Computed values

At the PBEsol level, rhombohedral Fe$_2$Co$_2$PdPtNi$_2$ (R3m, rhombohedral) (superlattice with 1/1 periodicity) shows an average DOS within approximately ±0.4 eV of the Fermi level of 1.255 states/eV per atom, a near-E$_F$ spin polarization of -65.13 % and a maximum atom-resolved spin moment of 2.819 Bohr magnetons.

At the SCAN level, monoclinic NbPbSi$_2$C$_2$Sn$_2$ (Pm, monoclinic) (superlattice with 1/1 periodicity) shows an average DOS within approximately ±0.4 eV of the Fermi level of 0.265 states/eV per atom.

According to r2SCAN, tetragonal Sc$_2$TaNbRu$_2$Fe$_2$ (P4mm, tetragonal) (superlattice with 1/1 periodicity) has an average DOS within approximately ±0.4 eV of the Fermi level of 0.408 states/eV per atom, a near-E$_F$ spin polarization of 24.63 % and a maximum atom-resolved spin moment of 1.021 Bohr magnetons.

According to LDA, trigonal CdMnO$_2$ (P3m1, trigonal) (remark: not the ground state) has an average DOS within approximately ±0.4 eV of the Fermi level of 0.210 states/eV per atom and a near-E$_F$ spin polarization of 45.65 %.

At the PBE+D3(BJ) level, trigonal NbMoSe$_2$S$_2$ (P3m1, trigonal) (superlattice with 4/4 periodicity) (remark: doubtful) shows an average DOS within approximately ±0.4 eV of the Fermi level of 0.399 states/eV per atom.

At the PBEsol level, orthorhombic KTlOSe (Pmm2, orthorhombic) shows an average DOS within approximately ±0.4 eV of the Fermi level of 0.251 states/eV per atom.

At the PBE level, trigonal VSnSe$_2$S$_2$ (P3m1, trigonal) (superlattice with 2/2 periodicity) shows an average DOS within approximately ±0.4 eV of the Fermi level of 0.469 states/eV per atom, a near-E$_F$ spin polarization of 70.88 % and a maximum atom-resolved spin moment of 1.522 Bohr magnetons.

According to PBE, tetragonal Hf$_2$CN (P4/nmm, tetragonal) (superlattice with 4/4 periodicity) has an average DOS within approximately ±0.4 eV of the Fermi level of 0.198 states/eV per atom.

At the PBE level, cubic VW (Pm$\bar{3}$m, cubic) (superlattice with 1/1 periodicity) shows an average DOS within approximately ±0.4 eV of the Fermi level of 0.800 states/eV per atom, an orientationally averaged unscreened plasma frequency of 7.619 eV and a product of resistivity and electron mean free path, averaged over directions of 5.822 10⁻¹⁶ Ω m².

According to r2SCAN, hexagonal Ti$_2$AlN (P6$_3$/mmc, hexagonal) has an average DOS within approximately ±0.4 eV of the Fermi level of 0.426 states/eV per atom.

At the PBEsol level, monoclinic Pt$_2$Ni$_2$GeSi$_3$ (Pm, monoclinic) shows an average DOS within approximately ±0.4 eV of the Fermi level of 0.264 states/eV per atom.

At the r2SCAN level, half-Heusler LuPtBi shows an average DOS within approximately ±0.4 eV of the Fermi level of 0.077 states/eV per atom.